Simulation summary

We ran r²SCAN+rVV10 with HSE06 band edges on interstitial Si in Bi3SbTe6 (R-3m) (an ordered alloy, in the growth that favours it most, with chemical potentials relative to the elements of -0.1 eV for Si) (remark: a lower state may be missing; not checked against measurements) and found that its formation energy E_f of the defect with charge +4 for a Fermi level at the top of the valence band is 0.36 eV, its formation energy E_f of the defect with charge +3 for a Fermi level at the top of the valence band is 0.82 eV, its formation energy E_f of the defect with charge +2 for a Fermi level at the top of the valence band is 1.01 eV and its formation energy with the Fermi level at midgap is 1.71 eV.
When (Ca, Si)-codoped w-GaN with Ca on 16.7% and Si on 16.7% of cation sites (film orientation (0001), biaxial strain +2%, one Ga32Ca8Si8N48 SQS, switching path: uniform, via layered hexagonal) is calculated with r²SCAN+rVV10 (remark: not checked against measurements), the polarization reversal barrier is 430.1 meV per formula unit, the energy of the switched state referenced to the as-built state, dopants staying on the same sites is 2.1 meV per formula unit and the Ps = ΔP/2 along the c axis is 119.8 μC/cm2.
When Li on the Ga site complexed with Hf on the Ga site (LiGa–HfGa) in β-Ga2O3 (C2/m) (-1 charge state, on the gallium site with 6 oxygen neighbors between 1.94 and 2.07 Å) is calculated with DFT (r2SCAN) (remark: such values missed their lab check, which had only other elements), the initial-state Ga 2p core-level binding energy shift relative to the pristine crystal for an atom 2.8 Å from the defect center is -0.44 eV, the initial-state Ga 2p core-level binding energy shift relative to the pristine crystal for an atom 4.0 Å from the defect center is -0.59 eV, the initial-state Ga 2p core-level binding energy shift relative to the pristine crystal for an atom 4.1 Å from the defect center is -0.59 eV and the initial-state Ga 2p core-level binding energy shift relative to the pristine crystal for an atom 4.4 Å from the defect center is -0.71 eV.
When the band of the O-H stretch of weakly hydrogen-bonded OH bonded to Si (the higher in wavenumber of 2 such; one mode per cell) at the reacting site after the step O-H* + BCl3 → O-BCl2* + HCl on α-cristobalite SiO2(101) surface with 4.9 single silanol groups per nm² (slab model with a cell area of 1.6 nm²) is calculated with rev-vdW-DF2 (remark: the product may have lower forms), the bond length averaged over the stretching bonds is 0.976 Å.